Calculations on a TiC(111) slab (#225) (17.5 Å slab, with a stepped cut in a cell of 6.12 × 6.12 Å at 60°, for the Ti atom 1.33 Å below the outermost atom) with r2SCAN (remark: r2SCAN probably overstates the clean faces' magnetism) yield a QTAIM atomic charge of 1.53 e, a minimum Ti-C distance of 2.024 Å and a site-resolved magnetic moment of 0.16 μB.
With r2SCAN, we obtain for a GeTe(11-20) slab (#160) (polar rhombohedral structure, 16.8 Å slab, with a stepped cut in a cell of 6.08 × 8.81 Å at 94°, for the Te atom 1.99 Å below the outermost atom) a QTAIM atomic charge of -0.44 e and a minimum Te-Ge distance of 2.766 Å.